Compound	Symmetry	System	Theory	Remark	Result
orthorhombic GaNi2Cu2Zr	Imm2, orthorhombic	-	HSE12	-	volume 13.3 Å³ per atom
tetragonal Sn2SiGeO8	I-4m2, tetragonal	-	LDA	-	elastic Debye temperature 548.3 K
tetragonal Al2Pt5Sc	I4/mmm, tetragonal	with the lattice vectors of YPt5Al2	PET-OMat-S (machine-learned potential)	-	lowest optical phonon at the zone centre (negative if imaginary) 64.91 cm⁻¹
ScV3B8	P6/mmm	-	RPA@r2SCAN	-	energy of formation -0.77 eV per atom
CaNiF6	R-3	-	LDA	-	volume 11.2 Å³ per atom
trigonal GaCs2AgF6	P-3m1, trigonal	-	PBEsol	-	computed band gap 3.07 eV
tetragonal NiCoZrSi2	I-4m2, tetragonal	-	PET-OMat-S (machine-learned potential)	without LO-TO splitting	top optical phonon 483 cm⁻¹
rhombohedral Cd3SnS2Se2	R3m, rhombohedral	-	HSE06	-	energy of formation -0.56 eV per atom
tetragonal ordered AlP0.25Sb0.75	I-42m, tetragonal	-	HSE06	-	computed smallest direct gap 1.666 eV
monoclinic Ga2Ag2SeTe3	C2, monoclinic	-	PBEsol	-	energy of formation -0.26 eV per atom
rhombohedral AlGeTe2	R-3m, rhombohedral	-	vdW-DF	-	energy of formation -0.17 eV per atom
Pb2Ge3	R3m	-	PET-OMAD-S (machine-learned potential)	-	energy of formation 0.23 eV per atom
tetragonal ordered Mg0.8Zn0.2Se	I4/m, tetragonal	-	PBEsol	-	bulk modulus 67 GPa
hexagonal SrLiP	P-6m2, hexagonal	-	CHGNet 0.3.0 (machine-learned potential)	-	lowest optical phonon at the zone centre (negative if imaginary) 86.57 cm⁻¹
CdIrF6	R-3	-	r2SCAN	without LO-TO splitting	top optical phonon 626 cm⁻¹
rhombohedral LaCa2N2	R-3m, rhombohedral	-	HSE06+D3(BJ)	-	computed band gap 0.00 eV
orthorhombic Fe3Ni	Pmmm, orthorhombic	-	r2SCAN	without LO-TO splitting	top optical phonon 312 cm⁻¹
tetragonal CuAuBa2	P4/mmm, tetragonal	-	r2SCAN	-	density of states within about 0.2 eV of the Fermi level 0.875 states/eV per atom; Drude plasma energy (mean over directions) 5.128 eV; Drude plasma energy (in the basal plane) 5.189 eV; Drude plasma energy (along c) 5.002 eV; resistivity times mean free path, ρλ (mean over directions) 11.59 10⁻¹⁶ Ω m²; resistivity times mean free path, ρλ (in the basal plane) 11.29 10⁻¹⁶ Ω m²
Ta4CoCuAl4	Amm2	-	PBEsol	-	net moment 0.03 μB per atom
Mg3VO4	Cmmm	-	r2SCAN	not the ground state	net moment 0.38 μB per atom
Zr2Nb2Pd	I4/mmm	-	PET-OMAD-S (machine-learned potential)	-	bulk modulus 131 GPa
monoclinic GaAl3In2As4P2	Cm, monoclinic	pressurized to 3 GPa	PET-OMat-S+D3(BJ) (machine-learned potential)	without LO-TO splitting	top optical phonon 412 cm⁻¹
GdCo3Pt2	P6/mmm	-	r2SCAN	-	net moment 2.16 μB per atom
orthorhombic Zn2CdMgO4	Cmmm, orthorhombic	-	LDA (VWN)	doubtful	hole mass (harmonic mean over directions) 0.835 m_e
indium antimonide-I	-	[110] axis strained uniaxially by +3.6%	r2SCAN	-	lowest optical phonon at the zone centre (negative if imaginary) 166.3 cm⁻¹
MgHg2ZnTe4	P-4m2	on the lattice of CdHg2ZnTe4	HISS+SOC	-	computed smallest direct gap 1.170 eV
cubic titanium trialuminide	-	[110] axis strained uniaxially by -0.5%	LDA	without LO-TO splitting	top optical phonon 361 cm⁻¹
Al2TeSe4	I4/m	+1% biaxial strain in the (001) plane	HSE06	-	computed smallest direct gap 2.635 eV
MoSe3	Imma	-	PET-MAD-S 1.6 (machine-learned potential)	-	volume 23.1 Å³ per atom
tetragonal Zn4S2SeTe	I-42m, tetragonal	-	PBEsol	without LO-TO splitting	top optical phonon 294 cm⁻¹
orthorhombic CaSO2	Aea2, orthorhombic	-	PBEsol	-	volume 13.9 Å³ per atom
monoclinic Y2H2SeS3	Pm, monoclinic	[010] axis strained uniaxially by -1.5%	DD-r2SCANH	-	computed band gap 3.48 eV